First-principles data

* tetragonal IrO2(110) on top of cubic SrO(100): r2SCAN+rVV10 shortest distance across 1.94 Å, interface dipole 2.79 eV
* cubic V3Ge(110) on top of hexagonal Os(0001): r2SCAN+rVV10 work of separation 5.50 J/m², shortest distance across 2.27 Å, contact potential -1.67 eV